First-principles data

GaAlO3 [R32], N(O), at (0.71, 0, 0.5) on a 9e lattice site / hybrid DFT (HSE06) (remark: further charges may be stable) / PL band width W(300 K) for electron capture by the 0 state: 0.78 eV